DFT results

N on O's site in amorphous In-Zn oxide (In:Zn = 1:2), at an O site originally bonded to Zn at 1.95 Å, Zn at 1.98 Å, In at 2.17 Å, In at 2.28 Å, Fermi level at the conduction band minimum, against ½N2 and ½O2
functional: DD-PBE0
remark: a learned potential made the glass; not checked against measurements, and a related check on crystals missed; a single hole may be bound too weakly; one site in one model
E_f (q = 0): 4.78 eV

the reaction Ti(CH3CH(CH3)O)2* + H* → Ti(CH3CH(CH3)O)* + CH3CH(CH3)OH* on Al-terminated Al3Ti(110)
functional: harmonic transition-state theory on rev-vdW-DF2
remark: this method missed its lab check on barriers; the saddle is only one stage's, and another may be higher; DFT didn't follow the whole path
log10 k_fwd (s⁻¹ per site, unit coverages) at 200 °C: -10.6
log10 k_fwd (s⁻¹ per site, unit coverages) at 300 °C: -6.4
log10 k_fwd (s⁻¹ per site, unit coverages) at 400 °C: -3.5
log10 of the site-normalized backward rate constant in s⁻¹ at unit coverages, 300 °C: 8.0

amorphous ternary oxide containing indium and zinc in a mole ratio of 5 to 1, O atom (bonded to 3 In and 1 Zn; to 4 In without the defect; 3.46 Å from the defect) at an O vacancy (charge 0; the missing O was bonded to 4 In; nearest metals In at 1.8 Å, In at 2.0 Å, In at 2.8 Å, In at 2.8 Å and In at 3.7 Å)
functional: DFT-r2SCAN
remark: such values missed their lab check; a learned potential made the glass; the structure isn't a minimum in HSE06; it may ionize in a larger cell; includes a lasting rearrangement of the glass
¹⁷O C_Q: 3.25 MHz
electric field gradient asymmetry parameter: 0.88

amorphous Ga-Zn oxide (Ga:Zn = 1:2), Zn atom (neighbours O at 1.95, 1.97, 1.97 and 1.98 Å; nearest metal Zn at 2.85 Å; 3.56 Å from the defect) at interstitial H (charge 0; as H on metal; nearest metals Zn at 1.7 Å, Zn at 1.9 Å, Ga at 2.9 Å, Zn at 3.6 Å and Ga at 3.7 Å)
functional: HSE06 on r²SCAN geometries
remark: a learned potential made the glass; the structure isn't a minimum in HSE06; the isotropic part lacks core polarization; this form is never the stable one in HSE06
isotropic HFCC of ⁶⁷Zn: -3.5 MHz
smallest-magnitude principal value of the ⁶⁷Zn hyperfine tensor: -3.2 MHz
intermediate-magnitude principal value of the ⁶⁷Zn hyperfine tensor: -3.4 MHz
⁶⁷Zn hyperfine principal value (largest in magnitude): -4.0 MHz